{"compound": "SnInZnMg", "space_group": "No. 156", "method": "DFT (LDA)", "density of states within about 0.2 eV of the Fermi level [states/eV per atom]": 0.411, "mean Fermi velocity [10⁵ m/s]": 8.676}
{"compound": "SnLiBr3", "space_group": "No. 11", "method": "HSE12s", "calculated band gap [eV]": 3.3}
{"compound": "half-Heusler NbRuSb", "space_group": "F-43m", "method": "PET-MAD-S 1.6 (machine-learned potential)", "mean lattice thermal conductivity at 300 K [W/(m K)]": 17.17, "mean lattice thermal conductivity at 300 K with a single isotope of each element [W/(m K)]": 17.59}
{"compound": "InPt2Hf", "space_group": "No. 123", "method": "DFT-PBEsol", "density of states within about 0.2 eV of the Fermi level [states/eV per atom]": 0.474, "mean Fermi velocity [10⁵ m/s]": 5.164, "Drude plasma energy (mean over directions) [eV]": 4.670, "Drude plasma energy (in the basal plane) [eV]": 4.872, "Drude plasma energy (along c) [eV]": 4.237, "resistivity times mean free path, ρλ (mean over directions) [10⁻¹⁶ Ω m²]": 13.25}